DFT results

r2SCAN linear response predicts that MnNi5 in Cmmm (transition: Curie) has a MFA Curie temperature from linear-response J_ij of 1474 K, a linear-response Curie–Weiss temperature Θ_CW of 1474 K and a linear-response magnon bandwidth W of 145 meV.